According to GFN1-xTB (tight binding), ordered Sn0.5Si0.5 (space group F-43m, #216) (-3% (111) biaxial strain) has a cell volume per atom of 26.5 Å³ per atom.

At the PET-OMat-S (machine-learned potential) level, Co2PtNi (space group Cmmm, #65) shows a cell volume per atom of 12.3 Å³ per atom.

According to DFT-PBEsol, Sn5Si (space group P-3m1) has a cell volume per atom of 32.2 Å³ per atom.

At the HSE06@PBE level, hexagonal GeSb4Te7 (space group P-3m1) (+4.5% shear strain between [11-20] and [0001]) (remark: doubtful: the step to a band edge, which was taken from another method's bands, may not hold here) shows a computed minimum direct band gap of 0.224 eV.